DFT results

LDA gives Sr<sub>2</sub>HfTiO<sub>6</sub> (strontium hafnium titanium oxide) [Amm2] a volume of 12.6 Å^3/atom.
PBE predicts that Hf<sub>3</sub>Ni<sub>2</sub>Ge<sub>3</sub> (hafnium nickel germanide) [Cmcm] has a volume of 16.1 Å^3/atom.